First-principles data

r²SCAN+rVV10//rev-vdW-DF2 gives an orthorhombic dinickel silicide(101) slab (Pnma) (outer planes as cut: Si/Ni/Ni/Ni at depths of 0.0/0.2/0.3/0.7 Å, axes: 5.0 × 3.7 × 7.0 Å) (remark: not checked against measurements) an E<sub>vac</sub> − E<sub>F</sub> of 4.81 eV. Measurements on Ni2Si (Pnma) find a work function of 4.94 eV.

HSE06 on r²SCAN geometries gives a Zn atom (bonded to 4 O; 3.75 Å from the defect) at interstitial H (charge -1; as H on metal; nearest metals In at 1.9 Å, In at 1.9 Å, Zn at 2.9 Å, Ga at 3.1 Å and Zn at 3.7 Å) in amorphous InGaZnO4 (cooled at 270 K/ps) (remark: such values missed their lab check; a learned potential made the glass; usually not the lowest form at this charge) a ⁶⁷Zn C_Q of 25.8 MHz.

r²SCAN+rVV10//rev-vdW-DF2 predicts that the dissociation of adsorbed AlHBr<sub>2</sub> into adsorbed AlBr<sub>2</sub> and H on Mo(110) (remark: this method puts whole depositions too far uphill) has a reaction energy with each species adsorbed separately of -0.06 eV.

HSE06 hybrid DFT predicts that O vacancy in the vicinity of the a-InGaZnO<sub>4</sub>/a-SiO<sub>2</sub> interface (model no. 2) (d = 3.2 Å from interface 1 into a-InGaZnO<sub>4</sub>, first shell 2 Ga / 1 Zn) (remark: one site in one model; a metastable level; the glass itself may hold the carrier; a nearby site is lower; a lower state of another sort isn't counted; not converged with the cell's size; a lower structure may be missing; this method missed its lab check) has a (+2/+1) charge transition level above the VBM of amorphous InGaZnO<sub>4</sub> of 2.47 eV, a (+2/+1) charge transition level below the CBM of amorphous InGaZnO<sub>4</sub> of 0.15 eV, a (+2/+1) charge transition level above the VBM of amorphous SiO<sub>2</sub> of 3.93 eV and a (+2/+1) charge transition level below the CBM of amorphous SiO<sub>2</sub> of 3.54 eV.

r²SCAN + spin-orbit coupling + Boltzmann transport with a constant mean free path predicts that cubic ZrHg<sub>3</sub> (Pm-3m) (DFT-r2SCAN optimised crystal structure) (remark: the same calculation in r2SCAN missed its lab check; the lattice has imaginary phonons at 295 K in one or more functionals; the mean Hall coefficient's sign depends on the scattering that is assumed) has an ordinary low-field Hall coefficient R<sub>H</sub> at 295 K (negative for electrons) of 0.475 ×10⁻¹⁰ m³/C.

DFT-LDA predicts that the noncentrosymmetric orthorhombic Pca2₁ polymorph of ZrO<sub>2</sub> ((101) film, equibiaxial strain -1% (tensile positive)) (remark: not checked against measurements) has a lattice parameter a of 5.213 Å, a lattice parameter b of 4.966 Å and a unit-cell parameter c of 5.026 Å.

r²SCAN+rVV10 gives RuCp2 adsorbed on bare InP(110) (coverage 0.68 per nm², intact) a shortest C(adsorbate)-In(surface) bond length of 2.72 Å, a largest change in C-C bond length on adsorption of 0.018 Å and a largest adsorption-induced change in Ru-C bond length of -0.016 Å.

r²SCAN+rVV10 gives the reaction Hf(OtBu)4 → C16H35HfO4* + H* (by C-H scission; Hf(OtBu)4 = tetrakis(tert-butoxo)hafnium) at a full inhibitor layer of trimethoxy(propyl)silane (bound by Si(nPr)(OMe)3 → SiC6H15O3* + ½ H2; 1.9 per nm²), less one molecule per cell, on bare Ru(0001) (1.57 nm² cell) (remark: not checked against measurements) an apparent barrier (transition state vs. separated reactants) of -0.55 eV, a barrier height measured from the adsorbed state of 0.71 eV, an inhibitor-induced shift in transition-state energy (inhibited minus uninhibited surface, each at its best site) of 1.77 eV and a reaction energy before product desorption, relative to the separated reactants of -1.57 eV.

r²SCAN+rVV10 gives 2,2,6,6-tetramethyl-3,5-heptanedione (enol) adsorbed on clean (100)-oriented TiN surface (1.78 nm² periodic slab model) (remark: not checked against measurements) an energy of molecular adsorption, with negative values meaning bound of -2.37 eV.

HISS gives a Si dangling bond (backed by two Si and one O) with added H near the interface of La-doped HfO2/SiO2 on Si(001) (0.4 Å into the Si from interface 4, the lower (001) face of Si against SiO2) (remark: one site in one model; a lower structure may be missing; the same calculation in HSE06 missed its lab check) a binding energy of H relative to a free H atom (positive if bound), charge state 0 before and after binding of 3.71 eV, an E<sub>bind</sub> (isolated H atom reference, E<sub>F</sub> = E<sub>VBM</sub>(Si), > 0 if bound) of 3.34 eV, a binding energy referenced to a single H atom in vacuum (Fermi level midway between the Si VBM and CBM, positive for exothermic binding) of 3.71 eV and a dissociation energy to release a free H atom with the Fermi level at the CBM of Si (positive if bound) of 3.71 eV.

ωB97M-V without VV10//ωB97X-D3(BJ) gives gaseous IrI2 (name: iridium diiodide) a magnitude of the dipole moment of 0.00 D.

GGA-PBEsol gives the jump of one solute Zn atom into a neighboring Ta vacancy in Ta (Im-3m) (2.86 Å jump with fractional vector 0.5, 0.5, 0.5) (remark: not checked against measurements) an activation barrier for the jump of 0.60 eV.

rev-vdW-DF2 predicts that SiCl2CH2CHCH2 adsorbed on Si-terminated NiSi2(111) (remark: this method missed its lab check) has a formation energy ΔE<sub>f</sub> with respect to gaseous CH<sub>4</sub>, SiH<sub>4</sub>, HCl and H<sub>2</sub> of -0.29 eV.

DFT-LDA predicts that tetragonal (P42/nmc) HfO<sub>2</sub> co-doped with Y on 3.12% and Sc on 3.12% of the cation sites, with compensating vacancies on 1.56% of the O sites (relaxed lattice parameters and positions (zero stress), one Hf<sub>30</sub>YScO<sub>63</sub> SQS, no configurational averaging) (remark: the same calculation in r2SCAN+rVV10 missed its lab check; the tetragonal cell is distorted, and is tetragonal only on average) has an energy difference from the polar Pca2_1 phase, E − E(Pca2_1) of 30.6 meV per formula unit.

HSE06 hybrid DFT gives Nb on Hf's site in a stack of monoclinic HfO2(001) between Ti3AlC(001) electrodes (2.2 Å from the electrode's outer plane at interface 1, at a site bonded to 6 O, 7.5×10¹³ per cm²) (remark: one site in one model; run without spin; only its sign was checked against measurements) a ΔSBH for electrons (positive = increase in effective work function) of 0.36 eV.

rev-vdW-DF2 on r²SCAN+rVV10 geometries predicts that one Cu atom on free-standing pristine monolayer GaS (remark: not checked against measurements; may not be converged) has a permeation barrier across the sheet, referenced to the landing site of 0.61 eV and a penetration barrier through the sheet from the most stable site of 0.77 eV.